amorphous SiO₂ surface with 1.4 free OH/nm², etch step (*O)3SiF + HF(g) + NH3(g) → (*O)2SiF2 + *OH + NH3(g) (HF breaking the Si-O back bond, with NH3 as the proton's relay), at the Si atom initially bonded to one F (1.58 Å) and three O (1.62, 1.64, 1.66 Å), 1.66 Å bond cleaved, 1.45 nm² surface cell by HSE06-D3(BJ)//r2SCAN+rVV10 (remark: r2SCAN+rVV10 missed its lab check on barriers; a barrierless path may exist; a higher saddle may lie on the way; one patch of a glass that a learned potential made; one site of one small amorphous model; the saddle covers only a later part of the step; the surface is metastable, as it has a lower form) → activation energy relative to the start of the reaction path -0.01 eV, saddle-point energy relative to the separated-reactant asymptote -1.48 eV
hydroxylated m-HfO₂(1̄11) with 2.3 terminal and 2.3 bridging OH groups per nm², band of the umbrella of CH3 bonded to C (one mode per cell) at the reacting site after the step O-H* + Si(nPr)Cl3 → O-Si(nPr)Cl2* + HCl, cell area 1.3 nm² by r2SCAN+rVV10 (remark: not checked against measurements; the product may have lower forms) → infrared intensity per cell for polarization perpendicular to the surface 0.9 km/mol
reaction intermediate of TaH(CH₃)₃Cl + BH₃ → TaH₂(CH₃)₃ + BH₂Cl (ligand exchange, gas phase), singlet state, old and new bonds both present by ωB97X-D3(BJ) → distance between the Ta and Cl atoms whose bond is broken in the reaction 2.62 Å, Mayer bond order for the tantalum–chlorine bond that undergoes cleavage in the reaction 0.41, distance between the B and H atoms whose bond is broken in the reaction 1.26 Å, Mayer bond order for the boron–hydrogen bond that undergoes cleavage in the reaction 0.66, r(Ta–H) for the bond made in the reaction 2.03 Å, Mayer bond index of the Ta-H bond that the reaction creates 0.30
Si(001)-2×1 surface without adsorbates, band of the bend of H bonded to Si and Sn (the lower in wavenumber of 2 such; one mode per cell) at the reacting site after the step SnH4(g) → SnH3* + H* (at neighbouring atoms of two dimers in one row (bare Si and bare Ge)), cell area 2.4 nm² by r2SCAN+rVV10 (remark: the product may have lower forms; less sure, as it couples to atoms that were held) → harmonic frequency 550 cm^-1, harmonic frequency ω of the deuterated analog (D for H) 390 cm^-1
Ga-As bond breaking by HBr(aq) in GaAs modeled as a GaCl₂(H₂O)-AsH₂ cluster, 3 additional explicit water molecules, 1 M pre-associated etchant, alternative to the lowest pathway found, incoming group binds to the metal first by ωB97M-V/SMD//B3LYP-D4 (remark: this method missed its lab check; the metal has fewer neighbors than in many solids, so may react far more easily than its film; the metal may hold too few waters; ωB97M-V's barriers on metals are below measured ones) → Gibbs free energy of activation ΔG‡ at 25 °C for the greatest climb from the reactants or any previously reached minimum 47.2 kJ/mol
a-InZnO (In:Zn = 1:5), O atom (neighbours Zn at 1.89 Å (which has 4 O), Zn at 1.95 Å (4 O), Zn at 1.98 Å (4 O), Zn at 2.05 Å (4 O); 3.9 Å from the defect) at an O vacancy (charge +2; the missing O was bonded to 2 In and 2 Zn; nearest metals In at 2.2 Å, Zn at 2.2 Å, In at 2.4 Å, Zn at 2.5 Å and Zn at 3.2 Å) by LAK with a full core hole on r2SCAN geometries (remark: such values missed their lab check; a learned potential made the glass; the structure isn't a minimum in HSE06) → change in oxygen K-edge X-ray absorption onset energy from that of the same atom without the defect 0.38 eV, O K-edge absorption centroid shift relative to the same atom without the defect -0.01 eV
rutile TiO₂, Rh at the Ti position, spin magnetic moments of 3 and 2 μB in charge states +2 and +1, respectively by DFT-r2SCAN (remark: depends on the cell's size; the host itself traps this carrier about as well; this method missed its lab check) → trap level Et − Ev (+2/+1) 0.01 eV, trap depth Ec − Et (+2/+1) 2.20 eV
surface reaction NiCl₂(ads) → NiCl(ads) + Cl(ads) on Ni/Si-terminated NiSi(111) initially covered with CH₃ at 5.2 per nm², surface cell area 1.16 nm² by harmonic transition-state theory on r2SCAN+rVV10//rev-vdW-DF2 (remark: the same calculation in rev-vdW-DF2 missed its lab check on clean surfaces' barriers; the barrier may be too high, as the path starts above the reactants' lowest state; the layer rearranges into a higher form than its reference, and a lower one may exist) → log₁₀(k_−1/s⁻¹), reverse step, per site with θ = 1 for each reacting adsorbate, T = 300 °C 4.1, log10 of the reactive sticking probability at 300 °C, assuming no blocking by the layer 0.0
HF₂⁻-induced splitting of TaO(OH)₂-OTaO(OH)₂ (Ta₂O₅ model cluster) at its Ta–O bond under aqueous conditions, pathway with the entering group first bound to the metal, at 1 M etchant with 2 more explicit waters by ωB97M-V/C-PCM//B3LYP-D4 (remark: this method missed its lab check; in ωB97M-V/SMD it lies below a neighboring minimum, so is no barrier from that side; includes the metal's uptake of water; the metal may hold too few waters; forms with a further bridge, which can be much lower, were left out) → free energy of TS1 (Ta–F formation with H transfer) relative to the isolated reactants at 25 °C -87.0 kJ/mol
tetragonal rutile SnO₂, Ru at the Sn position, spin magnetic moments of 3 and 2 μB in charge states +1 and 0, respectively by HISS (remark: such values missed their lab check) → E(q = +1, Req of q = 0) − E(q = +1, Req of q = +1) 0.76 eV, HR factor, q = +1, starting at the q = 0 geometry 14, effective phonon energy ħΩ in charge state +1, along the +1/0 configuration coordinate 44 meV, E(q = 0, Req of q = +1) − E(q = 0, Req of q = 0) 0.78 eV, HR factor, q = 0, starting at the q = +1 geometry 15, effective phonon energy ħΩ in charge state 0, along the +1/0 configuration coordinate 44 meV
F/Ir(100) with 27.2 F atoms nm⁻² adsorbed on the originally clean surface, 1.18 nm² surface cell by r2SCAN+rVV10 (remark: a rebuilt layer, which a real surface needn't reach) → Q_Bader (mean) of added F bound to 2 Ir -0.56 e, r(F-Ir), average bond length for added F atoms bonded to 2 Ir 2.047 Å
an O dangling bond (backed by two Hf) near the interface of amorphous HfO2 on monolayer MoS2, 1.2 Å into the amorphous HfO2 from interface 1, total charge 0, reaction: O-H → bare O + H on a nearby anion by HSE06+D3(BJ) (remark: one path at one site in one model; not checked against measurements) → activation energy of the forward reaction 0.94 eV, reverse energy barrier 0.16 eV, energy difference between final and initial states, E_f − Ei 0.78 eV
gaseous ZnEt2(NH3), name: amminediethylzinc by G0W0@ωB97X-D3(BJ)//ωB97X-D3(BJ) (remark: not checked against measurements) → ionization energy of occupied level 14, counted from the highest, degenerate levels grouped 15.5 eV, ionization energy of occupied level 15, counted from the highest, degenerate levels grouped 17.6 eV, ionization energy of occupied level 16, counted from the highest, degenerate levels grouped 19.3 eV, ionization energy of occupied level 17, counted from the highest, degenerate levels grouped 23.2 eV, ionization energy of occupied level 18, counted from the highest, degenerate levels grouped 28.6 eV
hexagonal La2O3 in P-3m1, Ge on La's site next to interstitial H, charge +2, C1 symmetry, further mode above the host's phonon bands: the 3rd highest of 4, largest on an O with 1 Ge, 1 H, 3 La and 7 O as neighbours by DFT-r2SCAN → harmonic vibrational frequency 663 cm^-1
Bi at the Σ19 (331)[1-10] symmetric tilt grain boundary in fcc Cu, one solute atom per 1.11 nm² by DFT-r2SCAN (remark: not checked against measurements) → surface binding energy of the solute relative to a substitutional site in bulk Cu, negative for binding, at the most stable site on either fracture surface -3.18 eV
interstitial oxygen near the HfSiO₄/Si(001) heterointerface, interface 2, lower Si (001) face/HfSiO₄, 0.5 Å on the Si side, 3 Si coordination for charge +2, 2 Si coordination for charge -2 by HISS (remark: one site in one model; one charge is only metastable; not converged with the cell's size; its depth differs with its charge; the same calculation in HSE06 missed its lab check) → E(+2/0) − EV, with EV of Si -1.11 eV, E(+1/0) − EV, with EV of Si -2.52 eV
wurtzite AlN in #186, Li at the Al position complexed with Be at the Al position, charge -1, spin 1, about C1 symmetry, nucleus: N with 3 Al at 1.89 to 1.90 Å and 1 Li at 2.30 Å, 3.44 Å from the atom with the most spin by PBEsol on HSE06 geometries → ¹⁴N isotropic hyperfine coupling constant 6.51 MHz, ¹⁴N anisotropic hyperfine constant b (A∥ = a + 2b) 12.0 MHz, ¹⁴N NQCC 3.61 MHz, site spin magnetisation (Voronoi-cell integration) 0.526 electrons
theta-Al₂O₃, N at the O position complexed with F at the O position, charge -1, spin 1/2, on the O site with 3 Al at a mean 1.83 Å and the O site with 4 Al at a mean 1.93 Å, about C1 symmetry, nucleus: N with 4 Al at 1.81 to 1.91 Å, part of the defect, 4.23 Å from the atom with the most spin by r2SCAN on HSE06 geometries (remark: this charge is never the stable one) → ¹⁴N NQCC -0.59 MHz, site spin magnetisation (Voronoi-cell integration) 0.002 electrons
layer of adsorbed CH₂CHCH₂ on aluminum-terminated Ni₂Al₃ (101̄1), surface cell area 1.21 nm² by rev-vdW-DF2 (remark: not checked against measurements) → mean reaction energy per adsorbate for forming the adlayer from CH₄(g) and H₂(g), at 6.6 nm⁻² 2.88 eV, mean reaction energy per adsorbate for forming the adlayer from CH₄(g) and H₂(g), at 7.4 nm⁻² 3.05 eV
a-InGaO (In:Ga = 2:1), In atom (with a share of the trapped electrons; neighbours O at 2.16, 2.17, 2.20 and 2.64 Å; nearest metal In at 2.83 Å; 4.54 Å from the defect) at interstitial H (charge -1; as a hydroxyl; nearest metals Ga at 2.5 Å, In at 2.6 Å, In at 2.7 Å, Ga at 2.8 Å and In at 3.5 Å) by HSE06 on r2SCAN geometries (remark: such values missed their lab check, which had only other elements; a learned potential made the glass; it may ionize in a larger cell; metals trap two of the electrons, and in HSE06 such forms are almost never as stable as charge +1) → ¹¹⁵In NMR quadrupolar coupling parameter C_Q -401 MHz, EFG asymmetry parameter η 0.18
Me-amd adsorbed on Al/Cu-terminated θ-CuAl2(101), Me-amd: N,N'-dimethylacetamidinate by rev-vdW-DF2 → q_Bader(ads) -0.94 e, adsorption-induced work function shift Δφ for a surface area of 1.41 nm² per adsorbate -0.96 eV, highest adsorbate normal-mode frequency (harmonic approximation) 3096 cm^-1
low-density amorphous InGaZnO₄ (4.75 g/cm³), O atom (of a hydroxyl; neighbours Zn at 1.98 Å (which has 4 O), Zn at 2.10 Å (3 O), In at 2.54 Å (6 O); H at 0.966 Å; 0.97 Å from the defect) at interstitial H (charge -1; as a hydroxyl; nearest metals Zn at 2.6 Å, Zn at 2.7 Å, In at 3.0 Å, Ga at 3.5 Å and In at 3.8 Å) by LAK ΔSCF on r2SCAN geometries (remark: a learned potential made the glass; the structure isn't a minimum in HSE06; metals trap two of the electrons, and in HSE06 such forms are almost never as stable as charge +1; includes a lasting rearrangement of the glass; without the cell's charged background, about 0.2 eV higher per unit of positive charge) → O 1s core-level binding energy shift relative to the O average in the defect-free film 1.47 eV
Al GB diffusion in fcc Rh (along the Σ7 (321)[1̄11] symmetric tilt GB) by DFT-PBEsol (remark: the same calculation in r2SCAN missed its lab check) → E(substitutional Al) − E(most stable Al state there) 0.00 eV, energy of the Al_Rh–v_Rh pair above the most favourable Al configuration there 0.99 eV, relative stability of the Al interstitial/interstitialcy (energy above the lowest-energy Al state there) 1.00 eV
a-In–Ga–Zn–O with cation ratio In:Ga:Zn = 4:1:1, Zn atom (bonded to 4 O; 3.10 Å from the defect) at an O vacancy holding one H (charge -1; as H on metal; the missing O was bonded to 1 In and 2 Ga; nearest metals Ga at 1.6 Å, In at 1.7 Å, Ga at 2.1 Å, In at 3.5 Å and In at 3.6 Å) by DFT-r2SCAN (remark: such values missed their lab check; a learned potential made the glass; it may ionize in a larger cell; metals trap two of the electrons, and in HSE06 such forms are almost never as stable as charge +1; the sign means little, as η is near 1) → ⁶⁷Zn C_Q -21.4 MHz, EFG asymmetry parameter η 0.92
near-interface Si vacancy in a pseudomorphic Si₀.₅Ge₀.₅/Si(001) heterostructure, 3.4 Å on the silicon side of interface no. 1 by DFT-r2SCAN (remark: one site in one model; one charge is only metastable; the same calculation in HSE06 missed its lab check) → thermodynamic charge-state transition energy (+2/+1) from the valence band top of Si₀.₅Ge₀.₅ -0.45 eV, thermodynamic charge-state transition energy (+1/0) from the valence band top of Si₀.₅Ge₀.₅ -0.33 eV
hydroxylated m-ZrO₂(001) slab with 7.5 bridge-bonded OH per nm² of surface, N atom (in C8H24N4Ta; bonded to 2 C and Ta, and to Zr of the surface; one of 2 alike) of the adsorbed product of the step O-H* + Ta(NMe2)5 → O-Ta(NMe2)4* + HNMe2, surface coverage 0.93 nm⁻² by r2SCAN ΔSCF on r2SCAN+rVV10 geometries (remark: not checked against measurements; the product may have lower forms) → N 1s core-level shift vs. N bonded to 2 C and Ta in gas-phase Ta(NMe2)5, averaged over 5 such atoms -0.26 eV, initial state contribution to the N 1s XPS shift relative to N bonded to 2 C and Ta in Ta(NMe2)5 vapour, mean of 5 such atoms 0.82 eV, final-state contribution to the N 1s core-level shift vs. N bonded to 2 C and Ta in gas-phase Ta(NMe2)5, averaged over 5 such atoms -1.08 eV
Cl-covered Ge(100) at 9.4 Cl atoms/nm², starting from the clean p(2×2) buckled-dimer surface, reaction Cl(g) → Cl(surface), 1.28 nm² surface cell by HSE06//r2SCAN+rVV10 (remark: r2SCAN+rVV10 missed its lab check on metals; a rebuilt layer, which a real surface needn't reach) → mean energy change of the reaction on going from zero to this coverage -2.98 eV
the reaction Si3H8* + Br* → SiH3SiH2SiH2* + HBr* on Si-terminated HfSi(210) (axes b < c < a) by optB88-vdW//rev-vdW-DF2 (remark: the same calculation in rev-vdW-DF2 missed its lab check; an adsorbate has partly split; close to its periodic image, so may depend on the cell's size; a much lower path may exist; the path's real top is probably higher; only an estimate, as no saddle converged) → reaction barrier referenced to the separately adsorbed reactants 2.57 eV
an extra H atom in amorphous W2C, in one cell, at the highest saddle of the easiest endless path, with nearby atoms W 1.76, W 1.77, W 1.81 Å away by DFT-r2SCAN (remark: a learned potential made the glass) → Bader charge on H -0.49 e, approximate partial molar volume of hydrogen (per atom) 2.7 Å³, max. host atom displacement (W moves most) 0.14 Å
the product complex of the gas-phase ligand exchange ReF6 + AlCl3 → ReClF5 + AlCl2F, doublet by ωB97X-D3(BJ) → r(Al–F) for the bond made in the reaction 1.66 Å, Mayer bond index of the Al-F bond that the reaction creates 1.06
wurtzite GaN in #186, Sc at the Ga position complexed with Be at the Ga position, charge -1, atom: Sc with 4 N at 2.04 to 2.11 Å, part of the defect by DFT-r2SCAN → ground-state Bader charge of Sc 1.87 e
amorphous In-Ga-Zn oxide (In:Ga:Zn = 3:1:1), O atom (bonded to 3 In and 1 Ga at 1.95 to 2.24 Å), defect-free, quenched sample 6 by DFT-r2SCAN (remark: such values missed their lab check; a learned potential made the glass) → electric quadrupole coupling constant C_Q of the O-17 nucleus -1.78 MHz, EFG asymmetry parameter η 0.69